At the r2SCAN level, tetragonal V₄WC₄ in No. 87 shows a volume of 10 Å³ per atom.
According to MACE-MPA-0 (machine-learned potential), tetragonal BaCu₂P₂ in No. 139 has a volume of 20 Å³ per atom.
At the r2SCAN level, SnHgS2 in R3m shows a volume of 27 Å³ per atom.
At the HSE06 level, Cs2Rb2TlBr5 in C2 shows a volume of 45 Å³ per atom.
According to PBEsol, Cs2HgTe2 in I4/mmm has a volume of 55 Å³ per atom.
At the LDA level, tetragonal HfNiGa in No. 107 shows a volume of 14 Å³ per atom.
At the HSEsol level, orthorhombic VMoIrRh in No. 47 shows a volume of 14 Å³ per atom.
At the LDA level, ZnSnS3 in R-3 shows a volume of 20 Å³ per atom.